LAK on r2SCAN geometries gives an In atom (bonded to 5 O and 1 H; to 6 O without the defect; 2.15 Å from the defect) at an O vacancy holding two H (charge 0; as two H on metals; the missing O was bonded to 2 In, 1 Ga and 1 Zn; nearest metals Ga at 1.7 Å, Zn at 2.1 Å, In at 2.5 Å, In at 2.8 Å and Ga at 2.9 Å) in a-InGaZnO4 (low density, 5.53 g/cc) (remark: such values missed their lab check, which had only other elements; a learned potential made the glass) a quadrupole coupling C_Q of ¹¹⁵In of 142 MHz.
HSE06 on r2SCAN geometries predicts that an In atom (neighbours O at 2.12, 2.15, 2.30, 2.33, 2.39 and 2.54 Å; H at 1.84 Å; nearest metal In at 3.14 Å; 1.84 Å from the defect) at an O vacancy holding two H (charge 0; as two H on metals; the missing O was bonded to 4 In; nearest metals In at 2.0 Å, In at 2.2 Å, In at 2.3 Å, In at 2.6 Å and In at 3.7 Å) in amorphous In2O3 (remark: such values missed their lab check, which had only other elements; a learned potential made the glass) has a quadrupole coupling C_Q of ¹¹⁵In of 240 MHz and a field-gradient asymmetry η of 0.82.